Calculated properties

With r2SCAN+rVV10, we obtain for C₁₄H₁₈CuMo₄N₁₀O₁₃ (P1̄, No. 2) a K/μ of 2.24, a longitudinal sound velocity of 4.32 km s⁻¹, a transverse sound velocity of 2.28 km s⁻¹, an average speed of sound of 2.55 km s⁻¹, a ΘD of 352 K and an amorphous limit of the lattice thermal conductivity of 1.1 W/(m K).

With r2SCAN+rVV10, we obtain for SrBi2S4 (Pnma) a K/μ of 2.17, a longitudinal sound velocity of 3.63 km s⁻¹, a transverse sound velocity of 1.94 km s⁻¹, an average speed of sound of 2.17 km s⁻¹, a ΘD of 219 K and an amorphous limit of the lattice thermal conductivity of 0.48 W/(m K).

With r²SCAN, we obtain for MoRh₂B₄ (Immm, No. 71) (remark: metallic, and in good metals electrons carry most of the heat) a K/μ of 2.15, a longitudinal sound velocity of 7.64 km s⁻¹, a transverse sound velocity of 4.09 km s⁻¹, an average speed of sound of 4.57 km s⁻¹, a ΘD of 648 K and an amorphous limit of the lattice thermal conductivity of 2.0 W/(m K).

With r2SCAN+rVV10, we obtain for La₅As₄Te (Immm, No. 71) (remark: metallic, and in good metals electrons carry most of the heat) a K/μ of 1.68, a longitudinal sound velocity of 4.51 km s⁻¹, a transverse sound velocity of 2.60 km s⁻¹, an average speed of sound of 2.88 km s⁻¹, a ΘD of 276 K and an amorphous limit of the lattice thermal conductivity of 0.56 W/(m K).

Calculations on AgCuF3 (P-1) with r²SCAN yield a K/μ of 3.82, a longitudinal sound velocity of 4.05 km s⁻¹, a transverse sound velocity of 1.79 km s⁻¹, an average speed of sound of 2.02 km s⁻¹, a ΘD of 259 K and an amorphous limit of the lattice thermal conductivity of 0.79 W/(m K).

Calculations on Bi₉Sb (Cm, No. 8) with r2SCAN+rVV10 (remark: metallic, and in good metals electrons carry most of the heat) yield a K/μ of 2.10, a longitudinal sound velocity of 2.45 km s⁻¹, a transverse sound velocity of 1.32 km s⁻¹, an average speed of sound of 1.48 km s⁻¹, a ΘD of 134 K and an amorphous limit of the lattice thermal conductivity of 0.26 W/(m K).

With r²SCAN, we obtain for Mg₂Ru₅AlP₂ (P4/mbm, No. 127) (remark: metallic, and in good metals electrons carry most of the heat) a K/μ of 1.96, a longitudinal sound velocity of 6.47 km s⁻¹, a transverse sound velocity of 3.57 km s⁻¹, an average speed of sound of 3.98 km s⁻¹, a ΘD of 489 K and an amorphous limit of the lattice thermal conductivity of 1.3 W/(m K).

Calculations on G-phase Mg₆Ni₁₆Ge₇ with r²SCAN (remark: metallic, and in good metals electrons carry most of the heat) yield a K/μ of 2.28, a longitudinal sound velocity of 5.79 km s⁻¹, a transverse sound velocity of 3.04 km s⁻¹, an average speed of sound of 3.40 km s⁻¹, a ΘD of 432 K and an amorphous limit of the lattice thermal conductivity of 1.2 W/(m K).

Calculations on Rb₂S₅ (rubidium pentasulfide) (P2₁2₁2₁, No. 19) with r2SCAN+rVV10 yield a K/μ of 1.96, a longitudinal sound velocity of 3.12 km s⁻¹, a transverse sound velocity of 1.72 km s⁻¹, an average speed of sound of 1.91 km s⁻¹, a ΘD of 188 K and an amorphous limit of the lattice thermal conductivity of 0.40 W/(m K).

Calculations on LaPtZnAl₂ (P4/nmm, No. 129) with r²SCAN (remark: metallic, and in good metals electrons carry most of the heat) yield a K/μ of 2.57, a longitudinal sound velocity of 4.42 km s⁻¹, a transverse sound velocity of 2.24 km s⁻¹, an average speed of sound of 2.51 km s⁻¹, a ΘD of 276 K and an amorphous limit of the lattice thermal conductivity of 0.67 W/(m K).

With r²SCAN, we obtain for HfNF (P2₁/c, No. 14) a K/μ of 2.55, a longitudinal sound velocity of 5.02 km s⁻¹, a transverse sound velocity of 2.55 km s⁻¹, an average speed of sound of 2.85 km s⁻¹, a ΘD of 367 K and an amorphous limit of the lattice thermal conductivity of 1.1 W/(m K).

Calculations on Rb2AgNbSe4 (Fddd) with r2SCAN+rVV10 yield a K/μ of 2.19, a longitudinal sound velocity of 2.64 km s⁻¹, a transverse sound velocity of 1.40 km s⁻¹, an average speed of sound of 1.57 km s⁻¹, a ΘD of 148 K and an amorphous limit of the lattice thermal conductivity of 0.30 W/(m K).

With r²SCAN, we obtain for VCoGe (F4̄3m, No. 216) a K/μ of 1.94, a longitudinal sound velocity of 6.64 km s⁻¹, a transverse sound velocity of 3.67 km s⁻¹, an average speed of sound of 4.09 km s⁻¹, a ΘD of 510 K and an amorphous limit of the lattice thermal conductivity of 1.4 W/(m K).

With r2SCAN+U, we obtain for K₂Fe₂(SO₄)₃ (P2₁2₁2₁, No. 19) a K/μ of 2.04, a longitudinal sound velocity of 5.11 km s⁻¹, a transverse sound velocity of 2.78 km s⁻¹, an average speed of sound of 3.10 km s⁻¹, a ΘD of 391 K and an amorphous limit of the lattice thermal conductivity of 1.1 W/(m K).

With r2SCAN+rVV10, we obtain for Ba(OH)₂·H₂O (Pmc2₁, No. 26) a K/μ of 2.38, a longitudinal sound velocity of 4.22 km s⁻¹, a transverse sound velocity of 2.19 km s⁻¹, an average speed of sound of 2.45 km s⁻¹, a ΘD of 335 K and an amorphous limit of the lattice thermal conductivity of 1.0 W/(m K).

With r²SCAN, we obtain for HfMoMn4 (F-43m) (remark: metallic, and in good metals electrons carry most of the heat) a K/μ of 1.32, a longitudinal sound velocity of 4.90 km s⁻¹, a transverse sound velocity of 3.01 km s⁻¹, an average speed of sound of 3.32 km s⁻¹, a ΘD of 402 K and an amorphous limit of the lattice thermal conductivity of 1.0 W/(m K).